DFT results

VTc2O6 (P4_2/mnm) | r²SCAN+U (remark: the magnetic order is undecided) | largest atomic moment: 1.52 μB | magnetisation: 0.00 T | lead of parallel spins over the best other order: -56 meV per magnetic atom
V2AlAs3 (P2_1) | r²SCAN+rVV10 | largest atomic moment: 1.96 μB | magnetisation: 0.00 T | size of the spin polarisation at Fermi level: 0.00 % | lead of parallel spins over the best other order: -63 meV per magnetic atom
NbCo (Pnma) | DFT (r2SCAN) | largest atomic moment: 1.12 μB | magnetisation: 0.00 T | size of the spin polarisation at Fermi level: 0.00 % | lead of parallel spins over the best other order: -39.9 meV per magnetic atom
Mn2FeOs (P4/mmm) | DFT (r2SCAN) | largest atomic moment: 3.52 μB | magnetisation: 0.67 T | size of the spin polarisation at Fermi level: 27 % | lead of parallel spins over the best other order: -153 meV per magnetic atom